AuAsTe (space group Pca2$_{1}$, orthorhombic) by rVV10 (remark: doubtful: the average over energy may be far from the value at the Fermi level itself, and can even change the other way) => N(E) within ~0.4 eV of E$_{F}$ 0.152 states/eV per atom
MgZr$_{12}$Al$_{3}$ intermetallic (space group P4/mmm, tetragonal), In$_\text{Al}$ (site 2 of 2), 1/6 substitution by DFT-PBEsol => N(E) within ~0.4 eV of E$_{F}$ 0.892 states/eV per atom
RuPt2 (space group I4/mmm), neutral H interstitial, 27-atom cell by DFT-HSE06 => N(E) within ~0.4 eV of E$_{F}$ 0.912 states/eV per atom
Ba$_{3}$Mg$_{2}$In$_{7}$ intermetallic (space group R$\bar{3}$m, rhombohedral) by DFT-r2SCAN => N(E) within ~0.4 eV of E$_{F}$ 0.432 states/eV per atom